According to MACE-MPA-0 (machine-learned potential), RuCoPtAg [Pmmm] has a Hill shear modulus of 81.29 GPa, a modulus of elasticity (Hill average) of 213.7 GPa, a VRH Poisson's ratio of 0.314, a speed of sound (longitudinal, polycrystalline) of 4.763 km s⁻¹, a transverse sound velocity vt of the polycrystalline aggregate of 2.479 km s⁻¹ and a Debye temperature (elastic) of 338.5 K.
According to DFT (PBE), BaZnSe2 [P3m1] has a volume of 34.6 A^3/atom.
At the DFT (PBEsol) level, PbMgSSe [Pmm2] shows a calculated direct band gap of 1.681 eV.
According to DFT (r2SCAN), TiMoRhCo [Pmmm] (at 7.5 GPa) has a DOS within ~0.2 eV of EF of 1.052 states/eV per atom and a ⟨vF⟩ of 3.966 10⁵ m/s.
At the WC level, titanium orthosilicate (TiSiO4) [Cmmm] (fixed SnSiO4 cell) shows a calculated direct band gap of 0.989 eV.
According to r²SCAN+rVV10, ZrPdS4 [P2/m] (+2.4% biaxial (100) strain at constant perpendicular cell length) (remark: without LO-TO splitting) has a highest optical phonon frequency at Γ of 325 1/cm.
At the MACE-MPA-0 (machine-learned potential) level, an isolated sheet of PdTa2S3Se3 (+4.8% in-plane uniaxial strain perpendicular to the shortest lattice vector, other dimensions fixed) shows an energy difference ΔE with respect to the unstrained lattice of 20.78 meV per atom and an in-plane uniaxial stress (+ tensile, − compressive) of 3.840 N/m.
At the PBE+D3(BJ) level, lutetium oxyiodide (LuOI) [P4/nmm] (+2% (001) biaxial strain) shows a static k value of 18.3.